formula & space group & case & method & remark & surface energy [J/m²] \\
\hline
YHfPt4Ga2(11-20) & P-6m2, no. 187 & slab thickness = 6.4 Å & HISS & doubtful: it includes the strain energy of another functional's geometry & 1.74 \\
Ba2Y2Bi2S(100) & I4/mmm, no. 139 & slab thickness = 12.9 Å & hybrid DFT (HSE06) & doubtful: it includes the strain energy of another functional's geometry & 0.55 \\
LaLu2AlO6(110) & Pmn21, no. 31 & slab thickness = 9.3 Å & DFT (r2SCAN) & - & 0.76 \\
Pb3Sn2S4Se(100) & I4mm, no. 107 & slab thickness = 8.3 Å & DFT (LDA) & doubtful: it includes the strain energy of another functional's geometry & 0.40 \\
CrCo4 & I4/m & (110) surface, 3.9 Å film & MEAM (force field) & - & 2.16 \\
TiPd(110) & P4/mmm, no. 123 & slab thickness = 21.7 Å & hybrid DFT (HSE06) & doubtful: it includes the strain energy of another functional's geometry & 1.97 \\
Mg4La2PtAg(110) & Amm2, no. 38 & slab thickness = 3.9 Å & vdW-DF2 & doubtful: it includes the strain energy of another functional's geometry & 0.81 \\
Ca2SiO4(001) & C2/c, no. 15 & slab thickness = 5.9 Å & rigid-ion Morse (force field) & - & 0.90 \\
CdHg2Zn2Te5(100) & I-4m2, no. 119 & slab thickness = 4.5 Å & PET-OMAD-S (machine-learned potential) & - & 0.20 \\
In3SnBi & C2/m & (100) surface, 11.4 Å film & DFT (r2SCAN) & doubtful: it includes the strain energy of another functional's geometry & 0.22 \\
RhPtCu4(110) & P4/mmm, no. 123 & slab thickness = 7.7 Å & DFT-PBEsol & - & 2.06 \\
In2PSb & Cm & (010) surface, 10.9 Å film & PET-OMat-S (machine-learned potential) & - & 0.40 \\
Fe9Ge(010) & C2/m, no. 12 & slab thickness = 4.0 Å & HSE12s & doubtful: it includes the strain energy of another functional's geometry & 1.53 \\
TiV2Mn(100) & Immm, no. 71 & slab thickness = 4.4 Å & BEEF-vdW & doubtful: it includes the strain energy of another functional's geometry & 2.54 \\
MgHfAs2(11-20) & R-3m, no. 166 & slab thickness = 7.6 Å & r2SCAN+D3(BJ) & - & 1.30 \\
Li2BrI & I-42d & (110) surface, 4.3 Å film & r2SCAN+D4 & doubtful: it includes the strain energy of another functional's geometry & 0.19 \\